BaHo₂ZnO₅ in Pnma, orthorhombic | PBE0 (remark: of the electrons alone, at long wavelengths) | index of refraction 1.99 | n_max − n_min 0.0163
Ca3Fe2Si3O12 in Ia-3d | BLYP | cell parameter a 12.292 Å; vs measured: a = 12.03 Å (andradite (garnet, S1_4))
ε-FeSi in P213 | r²SCAN, at 300 K with vibrations | mean atomic volume 11 Å³/atom
Sn₄As₃ in R-3m, rhombohedral | HSE06, corrected for spin-orbit coupling | ΔHf 0.0 eV atom⁻¹